Computed values

Mn (manganese) (Fmmm), under 20 GPa pressure by LAK → theoretical band-gap energy 0.00 eV [measured: Mn (β, P4132) at ambient pressure: band gap 0 eV (metallic, no gap)]
VMoO5 (vanadyl molybdate) (P4/n), biaxial ε_∥ = -2.4%, (001) plane by DFT (r2SCAN) → theoretical band-gap energy 0.46 eV [measured: unstrained VMoO5 (P4/n): optical gap 0.9 eV (direct allowed extrapolation, lower of two edges, photoacoustic spectroscopy)]
Sr2NBr (strontium nitride bromide) (R-3m) by HSE06@PBE → theoretical band-gap energy 2.82 eV
GaBNAs (P-6m2) by HSE03 → theoretical band-gap energy 0.38 eV
BaTiO3 (barium titanate) (C2221), +1.5% [001] uniaxial strain by PBEsol0 → theoretical band-gap energy 4.43 eV [measured: BaTiO3 (P4mm): band gap 3.3 eV (n-type)]
Ni6TlAlN2 (P4/mmm), biaxial ε_∥ = +0.75%, (001) plane by DFT (r2SCAN) → theoretical band-gap energy 0.00 eV
Hf2CN (R-3m), +1% uniaxial strain along [100] by DFT (PBE) → theoretical band-gap energy 0.00 eV
NaNbO3 (sodium niobate) (Pm-3m) by DFT (PBEsol) → theoretical band-gap energy 1.63 eV [measured: band gap 3.29 eV (cubic perovskite)]
K6ZnSe4 (P63mc) by GLLB-SC → theoretical band-gap energy 4.36 eV
Ag2Sc2TeSe3 (Fmm2) by hybrid DFT (HSE06) → theoretical band-gap energy 2.13 eV
NaLaZr2O6 (Amm2) by DFT (PBE) → theoretical band-gap energy 3.44 eV
Zn6SeS2Te3 (P31m) by DFT (PBE) → theoretical band-gap energy 0.42 eV